Computed values

We ran ωB97M-V/SMD//B3LYP-D4 with no outer waters on [TeO2(C2H3O2)(OH)3]2− in water (octahedral, singlet, ligand bound by 1 carboxyl O; ligand, in any protonation state: acetate) and found that its highest occupied molecular orbital (HOMO) energy is -9.749 eV, its LUMO energy level (E_LUMO, potentially a diffuse state) is 0.097 eV, its solvation free energy (continuum model) is -907.7 kJ mol⁻¹ and its dipole moment relative to the centre of mass is 10.63 D.

We ran r2SCAN on an O atom (bonded to 3 In and 1 Zn; 3.98 Å from the defect) at interstitial H (charge +1; as a hydroxyl; nearest metals Zn at 2.5 Å, In at 2.6 Å, In at 2.6 Å, In at 3.0 Å and Zn at 3.2 Å) in amorphous In-Zn oxide (In:Zn = 5:1) (remark: such values missed their lab check; a learned potential made the glass) and found that its ¹⁷O quadrupolar coupling constant C_Q is -2.06 MHz and its asymmetry parameter η of the electric field gradient tensor is 0.43.

We ran HSE06 on a P vacancy near the Al2O3/In-terminated InP(001) interface (1.9 Å into the InP from interface 2, the lower cation-terminated (001) face of InP against Al2O3, at a site bonded to 4 In) (remark: one site in one model; one charge is only metastable; this method missed its lab check) and found that its -1/-2 CTL relative to the InP VBM is 1.79 eV, its (-1/-2) charge transition level below the CBM of InP is -0.47 eV, its Fermi level above the amorphous Al2O3 VBM at which charge states -1 and -2 have equal formation energy is 3.09 eV, its (-1/-2) charge transition level below the CBM of amorphous Al2O3 is 2.35 eV, its -2/-3 CTL relative to the InP VBM is 1.76 eV and its (-2/-3) charge transition level below the CBM of InP is -0.44 eV.

We ran r2SCAN+rVV10 on the band of the scissor of NH2 bonded to Ga (2 modes per cell) at the reacting site before the step N-H* + SiMe3(NMe2) → N-SiMe3* + HNMe2 on GaN(10-10), with one NH2 on each top Ga and one H on each top N (1.0 nm² cell) and found that its position of the band's lowest-lying mode in the harmonic approximation is 1564 cm⁻¹ and its ω_harm (highest mode of the band) is 1587 cm⁻¹.